Computed values

Compound & System & Method & Remark & Band position (harmonic approximation) [cm-1] & Harmonic vibrational frequency upon H-to-D isotopic substitution [cm-1] \\
\hline
hydroxylated α-cristobalite SiO2(101) (single silanols, 4.9 OH/nm²) & band of the Si-O stretch of OH bonded to Hf and Si (one mode per cell) at the reacting site after the step Hf-O-H* + Zr(NMe2)4 → Hf-O-Zr(NMe2)3* + HNMe2 (earlier: HfCl4 binds at O-H and loses Cl as HCl, then H2O replaces the grafted group's Cl with OH, releasing HCl (three times)), cell covering 1.6 square nanometres & r2SCAN+rVV10 & such values missed their lab check in r2SCAN+rVV10; the product may have lower forms & 862 & 872 \\